Computed values

According to r²SCAN+rVV10, BiPoCl (P3m1) has an exfoliation energy per unit area of 20.8 meV Å⁻², an exfoliation energy of 112 meV atom⁻¹, a vacuum level difference between the two sides of the monolayer of 1.42 eV, a layer thickness d (between outermost atomic centres) of 3.42 Å and a strain ε of the layer when freed from the bulk of 0.0 %.
At the DFT-r2SCAN level, the (010) face of GaAg<sub>3</sub>La<sub>2</sub> (Pmm2) (half a plane of LaAg<sub>2</sub> termination above LaAgGa) shows a mean in-plane tensile surface stress of 0.6 N/m.
According to r²SCAN+rVV10, a randomly substituted solid solution of Pb<sub>x</sub>Cd<sub>1−x</sub>S (x = 0.622) (Fm-3m) has an average volume per atom of 24 Å^3/atom.
At the DFT-HSE06 level, the (101) face of RhSr<sub>2</sub>O<sub>3</sub> (Immm) (Sr termination above O, from the bulk band edges) shows a valence band maximum below the vacuum level of 2.4 eV.
According to DFT-r2SCAN, the (001) face of Zn<sub>4</sub>Au<sub>3</sub>AgBa<sub>2</sub> (P-4m2) (Zn termination above AgAu) has an E<sub>vac</sub> − E<sub>F</sub> of 4.1 eV.
According to DFT-HSE06, Cl<sub>S</sub> in Cu<sub>2</sub>CaS<sub>2</sub> (P-3m1) has a (0/+) donor level above the valence band of 2.40 eV and a (0/+) donor level below the conduction band of 0.02 eV.
According to DFT-HSE06, a nearest-neighbor B<sub>Si</sub>–Cu<sub>i</sub> pair in diamond cubic silicon has a M<sub>tot</sub> (q = 0) of 0 Bohr magnetons.
At the DFT-HSE06 level, the (101) face of NaBOB (Cmcm) (half a plane of O termination above half a plane of O, half a plane of C, half a plane of NaB, half a plane of C, half a plane of O, half a plane of O and 2 O, from the bulk band edges) shows an E<sub>vac</sub> − E<sub>CBM</sub> of 3.6 eV.
According to r²SCAN with HSE06 band edges, Mg<sub>Ga</sub> in GaBiTeO<sub>6</sub> (P312) (growth conditions giving the lowest defect formation energy) has a formation energy in the 0 charge state with the Fermi level at the valence band maximum of 1.52 eV and a formation energy in the -1 charge state with the Fermi level at the valence band maximum of 1.54 eV.
At the r²SCAN with HSE06 band edges level, La<sub>Ba</sub> in Ti<sub>2</sub>PtBa<sub>4</sub>O<sub>10</sub> (Cmce) (on the 8f position with (x, y, z) = (0, 0.03, 0.36)) (remark: further charges may be stable) shows a (-/+) transition level above the valence band of 2.65 eV and a (-/+) transition level below the conduction band of 1.05 eV.
At the DFT-HSE06 level, N on O's site in BiTa7O19 (P-6c2) (site 12l at 0.1 0.38 0.06) (remark: further charges may be stable) shows a (2+/3+) triple donor level above the valence band of 1.22 eV, a (2+/3+) triple donor level below the conduction band of 3.20 eV, a (-/2+) transition level above the valence band of 1.80 eV and a (-/2+) transition level below the conduction band of 2.61 eV.
At the r²SCAN+U level, the (11-20) face of 2H-barium manganite (P6<sub>3</sub>/mmc) (O termination above BaMnO, from the bulk band edges) shows a valence band maximum below the vacuum level of 6.2 eV.
According to r²SCAN+rVV10 with HSE06 band edges, F on S's site in Rb2AgNbS4 (Fddd) has a number of unpaired electrons (q = +1) of 0.00, a number of unpaired electrons (q = 0) of 1 and a number of unpaired electrons (q = -1) of 0.00.
At the r²SCAN+rVV10 with HSE06 band edges level, H<sub>i</sub> in ordered Mg<sub>0.5</sub>Cd<sub>0.5</sub>Te<sub>0.75</sub>Se<sub>0.25</sub> (C2) shows a (-/+) transition level above the valence band of 1.28 eV and a (-/+) transition level below the conduction band of 1.04 eV.
According to DFT-r2SCAN, the (101) surface of Sc4Mg3Ga (P4/mmm) (ending in Sc over Mg) has an E<sub>vac</sub> − E<sub>F</sub> of 3.2 eV.
At the DFT-HSE06 level, V<sub>Zn</sub> in ZnBeSi<sub>2</sub>P<sub>4</sub> (I-4) shows a (-/2+) transition level above the valence band of 0.42 eV, a (-/2+) transition level below the conduction band of 1.55 eV, a (2-/-) double acceptor level above the valence band of 0.96 eV and a (2-/-) double acceptor level below the conduction band of 1.01 eV.
According to DFT-HSE06, GaTe (C2/m) has a calculated monolayer band gap of 1.65 eV.
At the DFT-HSE06 level, the (10-11) face of InLaBa<sub>3</sub>O<sub>6</sub> (R-3c) (half a plane of BaLa termination above O, from the bulk band edges) shows an E<sub>vac</sub> − E<sub>CBM</sub> of -0.8 eV.
At the r²SCAN+U level, the (100) face of Ni<sub>2</sub>Ba<sub>2</sub>ClF<sub>7</sub> (P2<sub>1</sub>/m) (2 F termination above 2 F and Ba) shows a surface energy σ of 0.4 J m-2.
At the DFT-HSE06 level, the (010) face of indium niobate (C2/m) (InNbO<sub>4</sub> termination above InNbO<sub>4</sub>, from the bulk band edges) shows a valence band maximum below the vacuum level of 7.8 eV.
According to DFT-HSE06, a nearest-neighbor N<sub>O</sub>–Zn<sub>Al</sub> pair in α-aluminum oxide (R-3c) has a M<sub>tot</sub> (q = +2) of 0 Bohr magnetons, a M<sub>tot</sub> (q = 0) of 2 Bohr magnetons, a M<sub>tot</sub> (q = -1) of 1 Bohr magnetons and a M<sub>tot</sub> (q = -2) of 0 Bohr magnetons.
According to DFT-r2SCAN, the (100) face of CuAlO<sub>5</sub>As (P2<sub>1</sub>/c) (Cu termination above O) has a position of filled surface states above the valence band edge of 0.16 eV, a depth of empty surface states below the conduction band minimum of 0.18 eV and a mean in-plane tensile surface stress of 1.0 N/m.
According to DD-RSH-CAM, Al<sub>Ge</sub> in beta-germanium(IV) nitride (P6<sub>3</sub>/m) (remark: further charges may be stable) has a (-/0) acceptor level above the valence band of 1.40 eV and a (-/0) acceptor level below the conduction band of 3.03 eV.
At the r²SCAN with HSE06 band edges level, V<sub>O</sub> in PdB<sub>2</sub>O<sub>4</sub> (I-42d) (position 8d, fractional coordinates 0.25, 0.25, 0.12, growth limit with the lowest E<sub>form</sub> for this defect) (remark: further charges may be stable) shows a formation energy with the Fermi level at midgap of 3.14 eV.